First-principles data

r2SCAN+rVV10 gives a Cl atom (in Cl2Si; bonded to Si, and to Hf of the surface) of the adsorbed product of the step SiCl3* → SiCl2* + Cl* (earlier: Si2Cl6 dissociates at its bond to SiCl3; SiCl3 = trichlorosilyl) on bare monoclinic HfO2(-111) (coverage 0.76 per nm²) (remark: the product may have lower forms) a bond length Cl-Si of 2.09 Å, a bond length Cl-Hf (to the surface) of 2.93 Å and a height above the adsorbate-free surface's top heavy atom of 1.4 Å.